Compound  Case  Method  Remark  log10 of the backward rate constant in s⁻¹, including ZPE correction, at 125 °C  log10 of the backward rate constant in s⁻¹, including ZPE correction, at 400 °C
near-interface Si dangling bond with three Si back-bonds at Al2O3/Si(001)  0.9 Å into the Si from interface 1, the upper (001) face of Si against Al2O3, total charge +1, reaction: Si-H → bare Si + H in a nearby bond  r²SCAN + transition-state theory with a kT/h prefactor  one path at one site in one model; the products have a lower arrangement; the same calculation in HSE06 missed its lab check  8.8  10.7
SiO2 on pseudomorphic Si0.75Ge0.25(001) with the in-plane lattice constant of Si  Si dangling bond (backed by two Si and one Ge, a model of the Pb1 centre) near the interface, 1.0 Å into the Si0.75Ge0.25 from interface 1, total charge -1, reaction: Si-H → bare Si + H in a nearby bond  HSE06 + transition-state theory with a kT/h prefactor  one path at one site in one model; the products have a lower arrangement; this method missed its lab check  9.7  11.2